DFT results

| formula | symmetry | case | theory | remark | result |
|---|---|---|---|---|---|
| LaCuZn2Al | Imm2 | - | AM05 | - | density of states N(E) averaged over approximately EF ± 0.2 eV 0.737 states/eV per atom |
| LaSc2NSe2 | P-3m1 | - | DFT (PBEsol) | - | density of states N(E) averaged over approximately EF ± 0.2 eV 0.418 states/eV per atom; Hill-averaged shear modulus GH 60.66 GPa; Hill Young's modulus EH 152.9 GPa; C11 165.7 GPa; C12 65.03 GPa; C13 76.03 GPa |
| MoHf₃C₂Si₂ | P3m1, no. 156 | - | DFT (r2SCAN) | - | density of states N(E) averaged over approximately EF ± 0.2 eV 0.315 states/eV per atom |
| TiNbSi2 | Immm | - | rev-vdW-DF2 | - | density of states N(E) averaged over approximately EF ± 0.2 eV 0.463 states/eV per atom; mean Fermi speed 5.468 10⁵ m/s |
| NiPtZnTa | I4̄m2, no. 119 | - | hybrid DFT (HSE06) | - | density of states N(E) averaged over approximately EF ± 0.2 eV 0.447 states/eV per atom; mean Fermi speed 4.147 10⁵ m/s |
| Mo₃ZrCN₃ | P3m1, no. 156 | using the TiMo₃CN₃ cell parameters | r2SCAN+SOC | - | density of states N(E) averaged over approximately EF ± 0.2 eV 0.357 states/eV per atom |
| PbInNb | Cmcm, no. 63 | - | DFT (LDA) | - | density of states N(E) averaged over approximately EF ± 0.2 eV 0.404 states/eV per atom |
| GeSe | Cmcm | - | rev-vdW-DF2 | - | density of states N(E) averaged over approximately EF ± 0.2 eV 0.131 states/eV per atom |
| W₂TaCN₂ | Cm, no. 8 | - | DFT (PBEsol) | - | density of states N(E) averaged over approximately EF ± 0.2 eV 0.303 states/eV per atom; Hill-averaged shear modulus GH 253.1 GPa; Hill Young's modulus EH 625.1 GPa; unscreened plasma energy averaged over polarisation directions 4.597 eV; product of resistivity and electron mean free path, averaged over directions 12.43 10⁻¹⁶ Ω m²; polycrystalline Poisson's ratio ν (Hill average) 0.235 |
| Ni₂CaSi | R3̄m, no. 166 | - | WC | - | density of states N(E) averaged over approximately EF ± 0.2 eV 0.580 states/eV per atom; mean Fermi speed 5.301 10⁵ m/s |
| GaCo₂Sc₃ | P4/mmm, no. 123 | - | optB86b-vdW | - | density of states N(E) averaged over approximately EF ± 0.2 eV 0.519 states/eV per atom; spin polarization near the Fermi level 30.52 %; highest spin magnetic moment among all atomic sites 0.624 μ_B |
| MnRu | R3̄m, no. 166 | - | DFT (PBEsol) | not the ground state; doubtful | density of states N(E) averaged over approximately EF ± 0.2 eV 1.496 states/eV per atom; mean Fermi speed 3.385 10⁵ m/s |